First-principles data

## La$_{2}$Pd$_{5}$Au$_{12}$ (No. 166), (10-11) face
the study of adsorption in HSE06+D4 (starting from r²SCAN's structures) results
H* adsorption energy ΔE$_{ads}$ (hybrid DFT, HSE06+D4): -0.48 eV
energy of adsorption of CO from the D4-corrected HSE06 hybrid functional: -1.40 eV
HSE06+D4 adsorption energy difference ΔE_H* − ΔE_CO*: 0.93 eV

## Zr$_{4}$PdGa (No. 97), (111) face
r2SCAN meta-GGA results
surface formation energy: 1.80 J/m²

## AuCd$_{5}$ (No. 189)
r2SCAN meta-GGA results
formation energy: -0.08 eV/atom

## BeCdSi$_{2}$As$_{4}$ (No. 82)
derived from HSE06, and from the study of doping limits (r²SCAN, against HSE06's band edges) results
width of the Fermi-level window between the doping limits: 1.19 eV

## AlHf3N2 (P63/mmc), neutral N vacancy
r2SCAN meta-GGA results
vacancy-induced change in total magnetic moment: 0.00 μ_B

## MnNiP (P-62m), (11-21) surface
r2SCAN meta-GGA results
remark: on the NiP side of (11−21), N next to Mn, H to Mn and Ni
activation barrier E$_{a}$ for NH$_{3}$(ads) dissociation calculated with the r2SCAN functional: 1.34 eV
ΔE‡_diss from NH$_{3}$(g) (r²SCAN): 0.26 eV
NH$_{3}$ dissociation TS energy (r2SCAN): 0.257 eV

## Sc$_{2}$ZnAl$_{3}$Ge$_{4}$ (No. 6)
r2SCAN meta-GGA results
average vacancy-set energy: 0.49 eV

## MnCo$_{2}$Ga$_{4}$ (No. 71), neutral manganese vacancy defect
r2SCAN meta-GGA results
vacancy-induced change in total magnetic moment: 2.47 μ_B

## Rb3NbTe2Se2 (Pnma)
r²SCAN+rVV10 results
G: 7 GPa
modulus of elasticity: 18 GPa

## RuZn16Sn15As24N8 (P1)
r2SCAN meta-GGA results
net spin moment: 0.00 Bohr magnetons per atom

## monazite-type LaAsO$_{4}$, neutral oxygen vacancy defect
r2SCAN meta-GGA results
vacancy-induced change in total magnetic moment: 0.00 μ_B

## Sr$_{2}$F$_{5}$ (No. 72)
r²SCAN+rVV10 results
remark: the magnetic order is undecided
net spin moment: 0.14 Bohr magnetons per atom

## Ti$_{2}$VPd (No. 123), (101) face
r2SCAN meta-GGA results
surface formation energy: 2.10 J/m²

## BaNi$_{3}$Si$_{2}$ (No. 194)
r2SCAN meta-GGA results
G: 38 GPa
modulus of elasticity: 102 GPa

## MnCoNiSn (No. 129), elements: metals
r2SCAN meta-GGA results
minimum swap energy ΔE$_{swap}$ over pairs of unlike atoms: 0.15 eV

## Tl$_{3}$GdI$_{6}$ (No. 5)
HSE06 hybrid DFT results
calculated bandgap energy: 3.62 eV

## α-Y$_{2}$TiO$_{5}$
a fit to the RPA's screening (on r²SCAN's bands) results
screening parameter μ: 1.40 Å⁻¹

## MnIr$_{2}$ (No. 63), (010) face
r2SCAN meta-GGA results
surface formation energy: 2.31 J/m²

## SrZnOSe (No. 186), (10-10) face
r2SCAN meta-GGA results
remark: on (10−10), next to O and Zn
activation barrier E$_{a}$ for H$_{2}$(ads) dissociation calculated with the r2SCAN functional: 0.73 eV
ΔE‡_diss from H$_{2}$(g) (r²SCAN): 0.658 eV
energy of dissociatively adsorbed H$_{2}$ with adjacent fragments, using the r²SCAN functional: -0.52 eV
H$_{2}$ dissociation TS energy (r2SCAN): 0.66 eV

## Ni$_{6}$CuAl (No. 123), (112) face
RPBE results
ΔE_H (RPBE): -0.59 eV
ΔE_S (RPBE): -1.66 eV
RPBE adsorption energy of H relative to that of S: 1.08 eV

## In$_{2}$GeTe (No. 122)
evGW0 from r²SCAN results
minimum direct band gap (evGW0): 0.48 eV

## TaNiAl (Amm2)
r2SCAN meta-GGA results
atomic volume: 13.9 A^3/atom

## Mg2Pd5Cu (Pbam), (201) surface
r2SCAN meta-GGA results
adsorption energy of the undissociated H$_{2}$ molecule with the r²SCAN meta-GGA: -0.38 eV

## LaNi$_{2}$In$_{2}$ (No. 139)
r²SCAN+rVV10 results
G: 30 GPa
modulus of elasticity: 82 GPa